First-principles data

DFT (r2SCAN) predicts that HfPdAg (C2/m, No. 12) has a colour CIELAB (L*) of 72, a colour CIELAB (a*) of -2, a colour CIELAB (b*) of -2 and a colour CIELAB (C*) of 3.
DFT (r2SCAN) predicts that ScCoSi3 (I4mm, No. 107) has a colour CIELAB (L*) of 81, a colour CIELAB (a*) of 1, a colour CIELAB (b*) of 2 and a colour CIELAB (C*) of 2.
DFT (r2SCAN) predicts that FePd4Cu3 (P4/mmm) has a colour CIELAB (L*) of 86, a colour CIELAB (a*) of 0.00, a colour CIELAB (b*) of 6 and a colour CIELAB (C*) of 6.
DFT (r2SCAN) gives TbCuPb (P63mc, No. 186) a colour CIELAB (L*) of 80, a colour CIELAB (a*) of 0.00, a colour CIELAB (b*) of 7 and a colour CIELAB (C*) of 7.